Formula; Space group; Case; Method; Remark; Result
Sn8PdAgNi4; C2/m, no. 12; ε_biax = -2% in the (001) plane; r2SCAN+rVV10; -; calculated band gap 0.00 eV
W3Ag; Fm-3m, no. 225; -; EAM (force field); -; volume 16.6 Å³ per atom
In3PAsSb; Pm; -3.6% uniaxial strain along [100], other dimensions held; r2SCAN meta-GGA; doubtful; extinction coefficient at 589 nm 0.830
cubic RuCaO3; -; -; HSE06 hybrid DFT; -; formation energy -1.76 eV per atom
BaGe7P10; P1, no. 1; -; r2SCAN-L; doubtful: it includes the strain energy of another functional's geometry; formation energy -0.18 eV per atom
Ta4CO2N; P4/mmm, no. 123; -; M11-L; -; density of states within about 0.4 eV of the Fermi level 0.412 states/eV per atom
Sb4N6O; Pnnm, no. 58; -; DFT (PBEsol); -; elastic Debye temperature 265.8 K
Sn4CSi3; Amm2, no. 38; ε_biax = -0.5% in the (001) plane; r2SCAN meta-GGA; -; calculated band gap 0.00 eV